Calculations on the (001) surface of Sc6Ru5Ge (Immm) (20.2 Å film) with HSE06 yield a calculated band gap of 0.0 eV. With r2SCAN, we obtain for RhLiTlKF₆ (#216) an electron effective mass of 2.34 m_e. Calculations on the (010) surface of intermetallic RuNi₅Al₆ (#65) (t_film = 18.4 Å) with PET-OMat-S (machine-learned potential) yield a surface energy of 1.6 J/m2. Calculations on the (11-20) surface of sodium mercury fluoride NaHgF₃ (#161) (t_film = 5.9 Å) with r2SCAN yield an electron affinity of 4.6 eV. Calculations on a neutral Ba-site vacancy in barium titanium oxide BaTi₅O₁₁ (#14) (supercell of 68 atoms) with DD-PBE0 (remark: doubtful: a hybrid seldom loses a moment, so this one has probably kept a false state from its start) yield a calculated widest gap near the Fermi level of 2.147 eV, a calculated gap between filled and empty levels of 1.802 eV, a net spin moment of the cell of 0.000 μB and a largest spin moment on one atom of 0.677 μB. Calculations on the (0001) surface of intermetallic NiCu₈Ga₆ (#148) (t_film = 9.9 Å) with HSE06 (remark: doubtful: it includes the strain energy of another functional's geometry) yield a surface energy of 1.1 J/m2. With PET-OMat-S (machine-learned potential), we obtain for the (110) surface of intermetallic HfTiPdCu (#99) (t_film = 4.5 Å) a surface energy of 1.6 J/m2. Calculations on Sb₄SiS₈ (#216) with PBEsol+D3 yield a hole mass (harmonic mean over directions) of 0.600 m_e. Calculations on Cl incorporated on the Se sublattice (site 2 of 2) in SeS (#19) (1 out of 16) with vdW-DF2 (remark: doubtful: it includes the strain energy of another functional's geometry) yield a substitution energy of 0.0 eV. Calculations on In incorporated on the Al sublattice (site 1 of 3) in intermetallic Y₂IrPt₃Al₄ (#115) (1 out of 16) with BEEF-vdW (remark: doubtful: it includes the strain energy of another functional's geometry) yield a substitution energy of 1.2 eV. With SCAN, we obtain for a neutral Ge-on-vanadium antisite (site 3 of 4) in vanadium tungsten germanide V₆WGe (#38) (supercell of 32 atoms) a density of states within about 0.4 eV of the Fermi level of 0.919 states/eV per atom. With r2SCAN+D3(BJ), we obtain for Sb incorporated on the Sn sublattice (site 1 of 7) in cadmium tin oxide CdSn₇O₈ (#99) (1 out of 14) (remark: doubtful) a substitution energy of 1.2 eV.